Task: estimate the r2SCAN with HSE06 band edges result for a potassium interstitial in KNd(SO4)2·H2O (P2_1/c) (remark: further charges may be stable).
Answer: classical barrier to nonradiative capture (hole capture at charge 0) 0.15 eV

Q: What does r2SCAN + SOC give for TiGeO4 (Cmmm)?
A: The undoped Seebeck coefficient (b, 900 K) is 101 μV/K.

Task: estimate the r²SCAN result for AlCoTi2 (I4/mmm).
Answer: quadrupole coupling size (Al) 0.156 MHz and highest NQR line (Al) 0.046 MHz

Task: estimate the r2SCAN + SOC result for holes in Ba3(BO3)P (P63/mmc).
Answer: Seebeck coefficient at 600 K (doping 1e+21 per cm³) 98 μV/K

Task: estimate the r2SCAN+rVV10 with HSE06 band edges result for tetragonal LaOBr(001) grown on hexagonal CaAgP(10-10).
Answer: valence offset (film less substrate) -4.25 eV and conduction offset (film less substrate) 0.64 eV

Q: What does HSE06 give for a substitutional tantalum impurity at the yttrium site in a-YO (atomic ratio Y:O = 40:60) (site-averaged) (remark: this method failed its lab check; a learned potential made the glass)?
A: The effective correlation energy U (charge +1) is -0.19 eV.

Q: What does r2SCAN+rVV10 with HSE06 band edges give for cubic PbSe(111) grown on trigonal Si3N4(10-10) (remark: this method missed its lab check)?
A: The conduction offset (film less substrate) is -4.63 eV.

Q: What does r²SCAN give for BPt4 (R-3m)?
A: The field gradient Vzz (B) is -0.34 ×10²¹ V/m², the quadrupole coupling size (B) is 0.336 MHz and the highest NQR line (B) is 0.168 MHz.

Q: What does r2SCAN+rVV10 give for SiC2N6H12F6 (C2/m)?
A: The rms displacement at 298 K (N, a) is 0.151 Å, the rms displacement at 298 K (N, b) is 0.151 Å, the rms displacement at 298 K (N, c) is 0.194 Å, the rms displacement at 298 K (H, a) is 0.183 Å, the rms displacement at 298 K (H, b) is 0.183 Å and the rms displacement at 298 K (H, c) is 0.240 Å.

Task: estimate the r²SCAN result for AgCs2CuF6 (I4/mmm).
Answer: hole mass (in the ab plane) 0.94 m_e and hole mass (along c) 36 m_e

Task: estimate the r²SCAN result for the 197Au Mössbauer spectrum of Ag4AuZn2 (Pbam).
Answer: quadrupole splitting (Au) 1.12 mm/s, field gradient Vzz (Au) 10.5 ×10²¹ V/m² and field gradient's asymmetry (Au) 0.11

Task: estimate the r2SCAN+rVV10 result for I41md NbP(001) on Fm-3m CsH(100) (remark: this method failed a lab check: work of separation).
Answer: work of separation 0.33 J/m²

Q: What does r2SCAN with HSE06 band edges give for a barium interstitial in Ba3O9W2 (R-3c) (growth conditions giving the lowest defect formation energy)?
A: The formation energy with Fermi level at valence band top (charge +2) is -1.10 eV and the formation energy with Fermi level at valence band top (charge 0) is 6.98 eV.

Task: estimate the r²SCAN result for Al2Ir2MgNiZr3 (Amm2).
Answer: field gradient Vzz (Ir) 37.8 ×10²¹ V/m², field gradient's asymmetry (Ir) 0.26, quadrupole coupling size (Ir) 745 MHz and highest NQR line (Ir) 377 MHz

Task: estimate the r2SCAN+rVV10 with HSE06 band edges result for a substitutional germanium impurity at the boron site in B5Bi3O12 (Pnma) (4c position, (x, y, z) = (0.2, 0.25, 0.99), growth chemical potentials minimizing the defect's E_form) (remark: further charges may be stable).
Answer: formation energy with Fermi level in mid gap 0.70 eV

Task: estimate the r2SCAN+rVV10 with HSE06 band edges result for an oxygen vacancy in Ba5O2P2 (Ima2) (on the 4a site, fractional coordinates 0, 0, 0.4).
Answer: transition level above valence band (+2/+1) 0.52 eV, transition level below conduction band (+2/+1) 1.34 eV, transition level above valence band (+1/0) 1.49 eV, transition level below conduction band (+1/0) 0.38 eV and transition level below conduction band (0/-1) 0.11 eV

Task: estimate the r2SCAN+rVV10 result for PtIrS4 (C2/m).
Answer: field gradient Vzz (Ir) 12.8 ×10²¹ V/m², field gradient's asymmetry (Ir) 0.11, quadrupole coupling size (Ir) 254 MHz and highest NQR line (Ir) 127 MHz

Q: What does r²SCAN give for Ag2CaF8 (I422)?
A: The rms displacement at 298 K (Ag, c) is 0.117 Å, the rms displacement at 298 K (Ag, perpendicular to c) is 0.098 Å, the rms displacement at 298 K (Ca, c) is 0.096 Å, the rms displacement at 298 K (Ca, perpendicular to c) is 0.110 Å, the rms displacement at 298 K (F, c) is 0.153 Å and the rms displacement at 298 K (F, perpendicular to c) is 0.137 Å.

Task: estimate the r2SCAN + SOC result for MnO5S (C2/c).
Answer: magnetic anisotropy constant 0.059 MJ/m³ and magnetic anisotropy energy 0.028 meV per magnetic atom

Task: estimate the r2SCAN+U result for AgEuSb (P6_3/mmc).
Answer: Curie Weiss temperature -8.5 K

Q: What does HSE06 + SOC give for CdCu2S2Se2Si (Fmm2)?
A: The undoped Seebeck coefficient (900 K) is -690 μV/K.

Task: estimate the r²SCAN result for Mn2NbZr (P4/mmm).
Answer: universal anisotropy index 0.06

Q: What does r²SCAN give for K2O8PdS2 (P-1) (calculated at 300 K)?
A: The frequency below which heat is carried in 100 nm grains (50%) is 48 cm-1.

Task: estimate the r²SCAN result for the 197Au Mössbauer spectrum of Au2CaMg2 (I4/mmm).
Answer: quadrupole splitting (Au) -2.12 mm/s, field gradient Vzz (Au) -19.9 ×10²¹ V/m² and field gradient's asymmetry (Au) 0.00